When ordered Si0.375Ge0.625 (Pm, monoclinic) ((010) biaxial strain, ε = -1%) is calculated with r²SCAN, the computed minimum direct energy gap is 0.497 eV.
When Sr2ZrSnO6 (P4/mbm, tetragonal) is calculated with HSE06@PBE, the computed minimum direct energy gap is 4.303 eV.
We ran HSE06 on Hf3SiO8 (P2/m, monoclinic) and found that its computed minimum direct energy gap is 4.691 eV.
When CsAu2Cl3 (Cmcm, orthorhombic) is calculated with HSE06, the computed minimum direct energy gap is 3.188 eV.